Computed values

Task: estimate the HSE06 ΔSCF on r²SCAN geometries result for an aluminum vacancy defect paired with calcium incorporated on the aluminum sublattice in α-Al2O3 [R-3c] (charge -2, atom: Ca with 7 O at 2.12 to 2.89 Å, part of the defect) (remark: such values missed their lab check, which had only other elements).
Answer: Ca 2p core-level binding energy shift relative to substitutional Ca on the Al site in charge state -1 0.71 eV